Simulation summary

| Compound | Symmetry | Functional | Result |
|---|---|---|---|
| Ir1 Nb1 Pt1 V1 | Pmmm | r2SCAN | interband ε2 (3 eV) 26; interband ε2 (5 eV) 11 |
| C17H16BrNO | P21 | r²SCAN+rVV10 | formation energy -0.08 eV/atom |
| Ca2 In1 Y1 | P4mm | r2SCAN | magnetic moment 0.04 μB/atom |
| Cu1 Ni2 Pt1 | Cmmm | r2SCAN | mean Bader basin volume (Ni) 10.6 Å³; mean Bader basin volume (Pt) 16.3 Å³; mean Bader basin volume (Cu) 10.9 Å³ |